Calculated properties

At the r2SCAN level, a neutral Cd vacancy (site 1 of 2) in Mg2Cd2ZnTe5 (space group Cm) (30-atom cell) (remark: doubtful: the moment doesn't fit the electron count, so bands are partly filled on this k-mesh) shows a total magnetic moment per cell of 1.496 μ_B and a maximum spin magnetic moment on a single atom of 0.340 μ_B. According to PBE, a C<sub>N</sub> center (site 1 of 8) in GeSi<sub>5</sub>N<sub>8</sub> (space group Pm) (1-in-16 replacement) has a total magnetic moment per cell of 0.999 μ_B and a maximum spin magnetic moment on a single atom of 0.363 μ_B. At the PBE level, a Mn<sub>Fe</sub> center in B2 RhFe (6.25% Mn doping) shows a total magnetic moment per cell of 69.06 μ_B and a maximum spin magnetic moment on a single atom of 3.747 μ_B. At the r2SCAN level, an Ag<sub>Zn</sub> center (site 1 of 2) in ZnPb<sub>2</sub>O<sub>3</sub> (space group P4mm) (1-in-4 replacement) (remark: doubtful) shows a total magnetic moment per cell of 0.375 μ_B and a maximum spin magnetic moment on a single atom of 0.153 μ_B. According to WC, a v<sub>Cl</sub>[0] center (site 1 of 3) in Cs<sub>6</sub>Cl<sub>5</sub>Br (space group Cmmm) (cell size N<sub>atoms</sub> = 24) (remark: doubtful) has a total magnetic moment per cell of 0.001 μ_B and a maximum spin magnetic moment on a single atom of 0.000 μ_B. At the vdW-DF-cx level, a v<sub>Ti</sub>[0] center in TiO<sub>2</sub>-II (cell size N<sub>atoms</sub> = 24) shows a total magnetic moment per cell of 4 μ_B and a maximum spin magnetic moment on a single atom of 0.627 μ_B. At the LDA level, a Bi<sub>Ge</sub> center in zincblende SiGe (1-in-16 replacement) (remark: doubtful) shows a total magnetic moment per cell of 0.002 μ_B and a maximum spin magnetic moment on a single atom of 0.000 μ_B. According to LDA, a F<sub>O</sub> center (7-fold site) in TaRbCs<sub>2</sub>O<sub>8</sub> (space group I-42m) (1-in-16 replacement) (remark: doubtful) has a total magnetic moment per cell of 1 μ_B. At the PBEsol level, a neutral F vacancy in perovskite KMgF3 (space group Pm-3m) (35-atom cell) shows a total magnetic moment per cell of 1 μ_B and a maximum spin magnetic moment on a single atom of 0.040 μ_B. At the PBEsol level, C substituting for N in wurtzite GaN (space group P63mc) (1 in 18) (remark: doubtful) shows a total magnetic moment per cell of 0.000 μ_B and a maximum spin magnetic moment on a single atom of 0.000 μ_B. According to WC, a neutral As vacancy (next to 2 Al, 1 Ga and 1 In) in InGaAl4As6 (space group P2) (24-atom cell) (remark: doubtful) has a total magnetic moment per cell of 0.333 μ_B and a maximum spin magnetic moment on a single atom of 0.029 μ_B. According to r2SCAN, a Hg<sub>Al</sub> center in Al<sub>2</sub>GaInN<sub>4</sub> (space group P-42m) (1-in-8 replacement) has a total magnetic moment per cell of 0.999 μ_B and a maximum spin magnetic moment on a single atom of 0.127 μ_B. At the PBE+D3(BJ) level, a neutral S vacancy (site 2 of 3) in TiSnS3Se (space group P3m1) (24-atom cell) (remark: doubtful: the moment doesn't fit the electron count, so bands are partly filled on this k-mesh) shows a total magnetic moment per cell of 1.875 μ_B and a maximum spin magnetic moment on a single atom of 0.412 μ_B. According to r2SCAN, a v<sub>Ga</sub>[0] center in GaIn<sub>2</sub>LuO<sub>6</sub> (space group R3) (cell size N<sub>atoms</sub> = 40) has a total magnetic moment per cell of 3 μ_B and a maximum spin magnetic moment on a single atom of 0.573 μ_B. According to PBE, a v<sub>Sb</sub>[0] center in alpha-Cs<sub>3</sub>Sb<sub>2</sub>Cl<sub>9</sub> (space group P321) (cell size N<sub>atoms</sub> = 28) has a total magnetic moment per cell of 1.001 μ_B and a maximum spin magnetic moment on a single atom of 0.375 μ_B. According to vdW-DF, a v<sub>S</sub>[0] center in B1 PbS (cell size N<sub>atoms</sub> = 32) (remark: doubtful) has a total magnetic moment per cell of 0.136 μ_B and a maximum spin magnetic moment on a single atom of 0.015 μ_B. According to PBE, an In<sub>Sn</sub> center in ilmenite SnZnO<sub>3</sub> (1-in-8 replacement) has a total magnetic moment per cell of 0.999 μ_B and a maximum spin magnetic moment on a single atom of 0.076 μ_B. According to PBEsol, a Sb<sub>Ga</sub>[0] center in GaInAsSb (space group P3m1) (cell size N<sub>atoms</sub> = 36) (remark: doubtful) has a total magnetic moment per cell of 0.407 μ_B and a maximum spin magnetic moment on a single atom of 0.029 μ_B. At the r2SCAN level, a Cl<sub>i</sub>[0] center in B2 CsCl (cell size N<sub>atoms</sub> = 32) shows a total magnetic moment per cell of 1 μ_B and a maximum spin magnetic moment on a single atom of 0.251 μ_B. According to LDA, an Al<sub>Ge</sub> center in GeSi<sub>5</sub> (space group P-3m1) (1-in-8 replacement) (remark: doubtful) has a total magnetic moment per cell of 0.333 μ_B and a maximum spin magnetic moment on a single atom of 0.054 μ_B. At the r2SCAN level, a C<sub>N</sub> center in YN (space group P6<sub>3</sub>/mmc) (1-in-24 replacement) shows a total magnetic moment per cell of 1 μ_B. According to r2SCAN, a v<sub>As</sub>[0] center (site 1 of 2) in Ga<sub>5</sub>P<sub>2</sub>As<sub>3</sub> (space group Cm) (cell size N<sub>atoms</sub> = 30) (remark: doubtful: the moment doesn't fit the electron count, so bands are partly filled on this k-mesh) has a total magnetic moment per cell of 0.885 μ_B and a maximum spin magnetic moment on a single atom of 0.194 μ_B. At the TASK level, a S<sub>F</sub> center in LiF (space group Fm-3m) (1-in-27 replacement) shows a total magnetic moment per cell of 1 μ_B and a maximum spin magnetic moment on a single atom of 0.462 μ_B. According to r2SCAN, a P<sub>S</sub> center (site 4 of 4) in Al<sub>2</sub>Zn<sub>3</sub>S<sub>6</sub> (space group R3) (4.17% P doping) has a total magnetic moment per cell of 0.998 μ_B and a maximum spin magnetic moment on a single atom of 0.182 μ_B.